Relaxed structures from a DFT study of Pd at the (11-21)[1-100] symmetric tilt grain boundary in hcp Ru

They can include metastable forms and reference structures, such as a clean host or a free molecule. Learned potentials proposed many of the starting structures, and made any amorphous part.

A slab (PdRu159, net moment 0.8 μB), relaxed in r2SCAN with the first 28 atoms held:
160
Lattice="9.3673 0 0 -4.6836 8.9433 0 0 0 37.85" pbc="T T F"
Ru 1.324 0.808 16.659
Ru 6.008 0.808 16.659
Ru -1.018 5.279 16.659
Ru 3.666 5.279 16.659
Ru -0.171 2.824 17.26
Ru 4.512 2.824 17.26
Ru -2.513 7.295 17.26
Ru 2.17 7.295 17.26
Ru 3.639 0.375 17.881
Ru 8.323 0.375 17.881
Ru 1.298 4.847 17.881
Ru 5.981 4.847 17.881
Ru 2.342 2.521 18.608
Ru 7.025 2.521 18.608
Ru 0 6.993 18.608
Ru 4.683 6.993 18.608
Ru 1.017 0.392 19.326
Ru 5.701 0.392 19.326
Ru -1.324 4.863 19.326
Ru 3.359 4.863 19.326
Ru 0.151 2.844 19.934
Ru 4.834 2.844 19.934
Ru -2.191 7.316 19.934
Ru 2.492 7.316 19.934
Ru 3.34 0.829 20.549
Ru 8.024 0.829 20.549
Ru 0.998 5.301 20.549
Ru 5.682 5.301 20.549
Pd 1.375 4.041 6.36
Ru 6.055 4.061 6.485
Ru -0.961 8.519 6.496
Ru 3.713 8.52 6.484
Ru 6.832 1.616 7.046
Ru 2.186 1.584 7.06
Ru -0.214 6.119 7.072
Ru 4.484 6.104 7.064
Ru 3.753 3.676 7.648
Ru -3.305 8.136 7.627
Ru 1.377 8.141 7.609
Ru -1.005 3.68 7.652
Ru -0.18 1.228 8.224
Ru 4.511 1.209 8.235
Ru -2.528 5.703 8.238
Ru 2.165 5.712 8.242
Ru 1.347 3.252 8.912
Ru 6.025 3.265 8.898
Ru -0.992 7.727 8.926
Ru 3.692 7.733 8.923
Ru 2.135 0.815 9.541
Ru 6.824 0.818 9.543
Ru -0.194 5.283 9.553
Ru 4.485 5.291 9.554
Ru -0.974 2.841 10.197
Ru 3.706 2.842 10.2
Ru -3.319 7.312 10.207
Ru 1.368 7.306 10.199
Ru -0.196 0.407 10.842
Ru 4.489 0.402 10.843
Ru -2.541 4.879 10.84
Ru 2.143 4.881 10.835
Ru 1.365 2.442 11.475
Ru 6.047 2.435 11.5
Ru -0.979 6.905 11.501
Ru 3.704 6.905 11.501
Ru 2.147 0.002 12.134
Ru -0.194 4.467 12.13
Ru 4.49 4.464 12.134
Ru 2.147 8.939 12.129
Ru -0.981 2.031 12.767
Ru 3.705 2.031 12.767
Ru -3.322 6.502 12.77
Ru 1.362 6.502 12.767
Ru 2.144 4.06 13.41
Ru 6.831 4.062 13.413
Ru -0.196 8.533 13.413
Ru 4.489 8.536 13.412
Ru 1.363 1.62 14.067
Ru 6.047 1.619 14.062
Ru -0.978 6.091 14.067
Ru 3.705 6.091 14.066
Ru -0.199 3.649 14.714
Ru 4.485 3.651 14.716
Ru -2.541 8.123 14.716
Ru 2.143 8.123 14.716
Ru 3.701 1.198 15.353
Ru 8.384 1.198 15.353
Ru 1.359 5.67 15.354
Ru 6.043 5.67 15.355
Ru 2.178 3.227 15.994
Ru 6.861 3.226 15.995
Ru -0.165 7.698 15.996
Ru 4.518 7.698 15.996
Ru 2.49 3.248 21.212
Ru 7.174 3.247 21.212
Ru 0.148 7.72 21.212
Ru 4.832 7.719 21.213
Ru -1.38 5.693 21.85
Ru 3.304 5.693 21.85
Ru 0.962 1.222 21.85
Ru 5.645 1.222 21.85
Ru 0.177 3.672 22.487
Ru 4.861 3.672 22.487
Ru -2.165 8.143 22.487
Ru 2.519 8.143 22.487
Ru 3.299 1.64 23.141
Ru 7.982 1.64 23.141
Ru 0.957 6.111 23.141
Ru 5.64 6.111 23.141
Ru 2.517 4.081 23.789
Ru 7.201 4.081 23.789
Ru 0.176 8.552 23.789
Ru 4.859 8.552 23.789
Ru 0.957 2.053 24.435
Ru 5.641 2.053 24.435
Ru -1.384 6.524 24.435
Ru 3.299 6.524 24.435
Ru 2.515 0.02 25.076
Ru 7.198 0.02 25.076
Ru 0.173 4.492 25.076
Ru 4.857 4.492 25.076
Ru 3.3 2.455 25.716
Ru 7.984 2.455 25.716
Ru 0.958 6.927 25.716
Ru 5.642 6.927 25.716
Ru 0.177 0.423 26.352
Ru 4.86 0.423 26.352
Ru -2.165 4.895 26.352
Ru 2.518 4.895 26.352
Ru 0.956 2.869 27.009
Ru 5.64 2.869 27.009
Ru -1.386 7.34 27.009
Ru 3.298 7.34 27.009
Ru 2.52 0.83 27.65
Ru 7.203 0.83 27.65
Ru 0.178 5.302 27.65
Ru 4.861 5.302 27.65
Ru -1.39 3.28 28.303
Ru 3.294 3.28 28.303
Ru -3.732 7.751 28.303
Ru 0.952 7.751 28.303
Ru 0.163 1.25 28.927
Ru 4.846 1.25 28.927
Ru -2.179 5.722 28.927
Ru 2.504 5.722 28.927
Ru 0.976 3.681 29.625
Ru 5.66 3.681 29.625
Ru -1.366 8.153 29.625
Ru 3.318 8.153 29.625
Ru 2.542 1.669 30.234
Ru 7.225 1.669 30.234
Ru 0.2 6.141 30.234
Ru 4.883 6.141 30.234
Ru -1.375 4.093 30.792
Ru 3.309 4.093 30.792
Ru -3.717 8.565 30.792
Ru 0.967 8.565 30.792
Ru 0.183 2.039 31.358
Ru 4.867 2.039 31.358
Ru -2.159 6.51 31.358
Ru 2.525 6.511 31.358
